DFT (PBEsol) run on MgO:Be (rock salt, 1 Be_Mg in 16 f.u.), (111) film at +2% biaxial strain, space group Cm, pseudocubic axes a ≤ b ≤ c (remark: the same calculation in PBEsol on the r2SCAN+rVV10 structure missed its lab check) finished: optical permittivity along a = 3.23, optical permittivity along b = 3.24, optical permittivity along c = 3.24
optB88-vdW//rev-vdW-DF2 run on dmpd adsorbed on Ru(0001), dmpd: 2,4-dimethylpentadienyl (remark: the same calculation in rev-vdW-DF2 missed its lab check) finished: formation energy (against CH4(g) and H2(g)) = 4.18 eV
hybrid DFT (HSE06) run on BN (F-43m), Y on the B site finished: distance from the Y atom to its nearest neighbour, N (charge +1) = 1.93 Å, displacement of the Y atom from the lattice site (charge +1) = 0.25 Å, distance from the Y atom to its nearest neighbour, N (charge 0) = 1.94 Å, displacement of the Y atom from the lattice site (charge 0) = 0.04 Å
RPBE//rev-vdW-DF2 run on surface reaction CH2CC(ads) + O(ads) → CHCC(ads) + OH(ads) on Mo(321) (remark: not checked against measurements) finished: reaction energy (each species adsorbed separately) = 0.15 eV
rev-vdW-DF2//r2SCAN+rVV10 run on SiCl4 on the silanol-free α-quartz SiO2(0001) surface terminated by Si–O–Si bridges, molecularly adsorbed at 0.70 per nm² (remark: not checked against measurements) finished: adsorption energy (negative if bound) = -0.30 eV
transition-state theory on HSE06-D3(BJ)//r2SCAN+rVV10 run on β-Si3N4(0001) with a NH2 coverage of 6.0 nm⁻² and a NH coverage of 6.0 nm⁻², etch step (*N)2(*NH)SiF + CHF3(g) → (*N)2SiF2 + *NH(CHF2) (CHF3 breaking the Si-N back bond (to *NH)), periodic surface cell, 1.50 nm² in area (remark: r2SCAN+rVV10 missed its lab check on barriers) finished: log10 of the rate of crossing the barrier in s⁻¹ (from the gas at 1 Torr, per free site, 25 °C) = -76.4, log10 of the rate of crossing the barrier in s⁻¹ (from the gas at 1 Torr, per free site, 250 °C) = -43.4, log10 of the rate of crossing the barrier in s⁻¹ (from the gas at 1 Torr, per free site, 600 °C) = -25.7, log10 of the rate constant of crossing the barrier in s⁻¹ (from the adsorbed state, 25 °C) = -70.2, log10 of the rate constant of crossing the barrier in s⁻¹ (from the adsorbed state, 250 °C) = -35.5, log10 of the rate constant of crossing the barrier in s⁻¹ (from the adsorbed state, 600 °C) = -17.0
harmonic transition-state theory on RPBE//rev-vdW-DF2 run on reaction cyclo[CCHCHCHCH]* → CHCHCHCHC* on Ni/Si-terminated NiSi(010) (axes b < a < c) finished: log10 of the forward rate constant in s⁻¹ (200 °C) = -3.9, log10 of the forward rate constant in s⁻¹ (300 °C) = -1.1, log10 of the forward rate constant in s⁻¹ (400 °C) = 0.9
ωB97M-V without VV10//ωB97X-D3(BJ) run on gaseous TaCl5(thf), name: pentachloro(tetrahydrofuran)tantalum finished: dipole moment = 6.23 D
r2SCAN-D4//ωB97X-D3(BJ) run on gaseous Nb(NH2)3, name: triamidoniobium (remark: the singlet is spin-contaminated, so the true gap may differ much) finished: electronic energy of the singlet relative to the triplet = 0.19 eV
HSE06-D3(BJ)//r2SCAN+rVV10 run on F-terminated m-ZrO2(-111) (18.0 F nm⁻²), reaction Zr* + 4 F* + 4 Sn(acac)2(g) → Zr vacancy + Zr(acac)4(g) + 4 SnF(acac)(g) at a top Zr atom (originally bonded to already come out onto the surface, 6.4 Å from its site, and has 6 F), 1.33 nm² cell of a rebuilt version of the surface (remark: r2SCAN+rVV10 missed its lab check on which materials etch; the surface has many rebuilt forms, and lower ones may exist; the surface is metastable, as it has a lower form) finished: overall reaction energy per atom removed = 1.72 eV
HSE06 (partly with r2SCAN force constants) + T-matrix and Boltzmann transport run on c-Si, substitutional Ge impurity, charge q = 0, n_def = 1×10²⁰ cm⁻³ (remark: the same calculation in r2SCAN missed its lab check) finished: reduction of the lattice thermal conductivity at 300 K = 38 %, added thermal resistivity at 300 K = 3.6 m K/kW
ωB97M-V//ωB97X-D3(BJ) run on fragmentation of gas-phase AlH(NH2)2⁺ to NH2⁺ and neutral AlH(NH2) (remark: not checked against measurements) finished: dissociation energy at 0 K = 6.60 eV
HSE06 on r2SCAN geometries run on a-InGaZnO (In:Ga:Zn = 5:1:3), O atom (bonded to 4 In; 3.72 Å from the defect) at an O vacancy (charge +2; the missing O was bonded to 1 Ga and 2 Zn; nearest metals Zn at 2.4 Å, Zn at 2.5 Å, Ga at 2.7 Å, In at 2.9 Å and Ga at 3.4 Å) (remark: such values missed their lab check; a learned potential made the glass) finished: quadrupole coupling C_Q of ¹⁷O = -1.79 MHz
DFT (r2SCAN) run on amorphous InGaZnO4 of low density (5.24 g/cm³), O atom (bonded to 1 In and 3 Zn; 2.69 Å from the defect) at an O vacancy (charge +2; the missing O was bonded to 1 Ga and 2 Zn; nearest metals Zn at 2.1 Å, Zn at 3.1 Å, Zn at 3.3 Å, Zn at 3.4 Å and In at 3.4 Å) (remark: such values missed their lab check; a learned potential made the glass; includes a lasting rearrangement of the glass) finished: quadrupole coupling C_Q of ¹⁷O = 3.48 MHz, field-gradient asymmetry η = 0.50
a mean-field microkinetic model on rev-vdW-DF2 (worse than guessing on published processes) run on CoSi2 ALD (thermal, substrate: Si-terminated CoSi2(111), pulse 1: Co(acetylacetonate)2, pulse 2: Si2Cl6, pulse 3: H2), doses: 10 Pa for 2 s then 100 Pa for 10 s then 100 Pa for 10 s, with 5 s purges, acac: acetylacetonate (remark: this model missed its lab check; growth from the precursor alone may be false; the model has no sink for the precursor's carbon, so any that stays limits growth; saturation is unsure, as dense layers rebuild the surface; self-limited growth, off the film's composition, with solid SiO2 favoured) finished: net Co growth per cycle (400 °C) = 2.3 atoms/nm², net Si growth per cycle (400 °C) = 0.27 atoms/nm²
ωB97M-V//PBE0-D3(BJ) run on the gas-phase reaction Mo(OMe)6 → Mo(OMe)5 + OMe (remark: not checked against measurements; unsure, as CCSD(T) disagrees) finished: bond dissociation enthalpy at 298 K = 206.2 kJ/mol, Gibbs energy of reaction at 298 K and 1 bar = 145 kJ/mol, Gibbs energy of reaction at 500 K and 1 bar = 104 kJ/mol, Gibbs energy of reaction at 700 K and 1 bar = 64 kJ/mol